DFT results

DFT-r2SCAN predicts that a neutral tellurium vacancy in monoclinic LaGaTe2 (space group P21/m) has a change in net magnetic moment per vacancy of 0.00 μ_B.
DFT-r2SCAN predicts that a neutral O vacancy in LaMnTi2O6 (space group Pmc21) has a change in net magnetic moment per vacancy of 0.00 μ_B.
DFT-r2SCAN predicts that a neutral copper vacancy in orthorhombic KNa2CuGe3Si (space group Pmn21) has a change in net magnetic moment per vacancy of 0.00 μ_B.
r²SCAN+rVV10 gives a neutral copper vacancy in tetragonal AgCu2SbTe4 (space group I-42m) a change in net magnetic moment per vacancy of 0.00 μ_B.
r²SCAN+rVV10 gives a neutral bismuth vacancy in rhombohedral NaBiSe2 (space group R-3m) a change in net magnetic moment per vacancy of 1 μ_B.
DFT-r2SCAN predicts that a neutral scandium vacancy in hexagonal ScHBr2 (space group P63/mmc) has a change in net magnetic moment per vacancy of 1 μ_B.
r²SCAN+rVV10 gives a neutral platinum vacancy in trigonal RhPt2SnBi2 (space group P-3m1) a change in net magnetic moment per vacancy of 0.00 μ_B.
DFT-r2SCAN predicts that a neutral O vacancy in NiIrO4 (space group Cmmm) has a change in net magnetic moment per vacancy of 1.89 μ_B.
r²SCAN+rVV10 gives a neutral silver vacancy in monoclinic Ag2HgSnTe2S2 (space group C2) a change in net magnetic moment per vacancy of 0.00 μ_B.
DFT-r2SCAN predicts that a neutral N vacancy in CeMgZr3N6 (space group P21/m) (remark: unsure) has a change in net magnetic moment per vacancy of 0.00 μ_B.
DFT-r2SCAN predicts that a neutral oxygen vacancy in rhombohedral LuBi(BO3)2 (space group R-3) has a change in net magnetic moment per vacancy of 0.00 μ_B.
r²SCAN+rVV10 gives a neutral bromine vacancy in tetragonal Ba4AsTe2Br (space group I4/mmm) a change in net magnetic moment per vacancy of 1 μ_B.
r²SCAN+U+rVV10 gives a neutral oxygen vacancy in tetragonal cobalt aluminate (CoAl2O4) (space group P4122) a change in net magnetic moment per vacancy of 0.00 μ_B.
DFT-r2SCAN predicts that a neutral In vacancy in In12Ga4BiP15 (space group P-4m2) has a change in net magnetic moment per vacancy of 0.31 μ_B.
r²SCAN+rVV10 gives a neutral tellurium vacancy in monoclinic Ge3MoTe3O2F16 (space group C2) a change in net magnetic moment per vacancy of 0.00 μ_B.
DFT-r2SCAN gives a neutral bismuth vacancy in orthorhombic CaY4AgAlBi (space group Ima2) a change in net magnetic moment per vacancy of 0.00 μ_B.
DFT-r2SCAN predicts that a neutral N vacancy in ScW4N6 (space group P-31m) has a change in net magnetic moment per vacancy of 1.12 μ_B.
DFT-r2SCAN predicts that a neutral yttrium vacancy in rhombohedral NaY7Ag2Si6As4 (space group R3m) has a change in net magnetic moment per vacancy of 0.00 μ_B.
DFT-r2SCAN gives a neutral selenium vacancy in trigonal Li4Cd2P2Se (space group P-3m1) a change in net magnetic moment per vacancy of 0.00 μ_B.
DFT-r2SCAN predicts that a neutral nitrogen vacancy in monoclinic Eu2Hf7N11 (space group C2/m) has a change in net magnetic moment per vacancy of 2.1 μ_B.
DFT-r2SCAN gives a neutral selenium vacancy in orthorhombic BiSc6Se4 (space group Cmcm) a change in net magnetic moment per vacancy of 1.89 μ_B.
DFT-r2SCAN predicts that a neutral Se vacancy in TlSmSe2 (space group R-3m) (remark: 4f moments left out) has a change in net magnetic moment per vacancy of 0.00 μ_B.
DFT-HSE06 predicts that a neutral O vacancy in calcite-type GaBO3 (space group R-3c) has a change in net magnetic moment per vacancy of 0.00 μ_B.
DFT-r2SCAN gives a neutral Zn vacancy in Ni5PtZn2 (space group I4/mmm) a change in net magnetic moment per vacancy of 0.81 μ_B.